Calculated properties

We ran optB88-vdW on As4Co2La2NiPt (C222) (remark: doubtful: it includes the strain energy of another functional's geometry) and found that its enthalpy of mixing ΔH_mix from the I-4m2 end members LaCoNiAs2 and LaCoPtAs2 is -7.874 meV per atom.
We ran DFT (r2SCAN) on Al2RuTi (P4/mmm) (remark: without LO-TO splitting) and found that its highest phonon wavenumber at q = 0 (without LO–TO splitting) is 372 cm^-1.
We ran DFT (PBEsol) on Al7Pt (Fm-3m) and found that its heat of formation is -0.25 eV per atom.
We ran PET-OMat-S (machine-learned potential) on ordered Sn0.5Ge0.4Si0.1 (Imm2) and found that its mean atomic volume is 29.5 Å³/atom.